DFT results

Formula, System, Functional, Remark, Result
"near-interface V_O, amorphous HfO2 on 1L MoS2", "within a-HfO2, 3.0 Å beyond interface 2, first shell of 4 Hf", TASK, one site in one model; one charge is only metastable; the same calculation in HSE06 missed its lab check, thermodynamic charge transition level ε(+1/0) relative to the valence band maximum of monolayer MoS2 2.77 eV
"near-interface V_O, amorphous SiO2 on 1L MoS2", "within non-crystalline SiO2, 1.8 Å from interface no. 1", TASK, one site in one model; a metastable level in HSE06; includes a wider rearrangement of the stack; the same calculation in HSE06 missed its lab check, thermodynamic charge transition level ε(+2/+1) relative to the valence band maximum of monolayer MoS2 0.14 eV